DFT results

F* on clean Cu(111), θ = 1.14 nm⁻² by RPBE → shortest bond length between an F atom of the adsorbate and an Cu atom of the surface 2.13 Å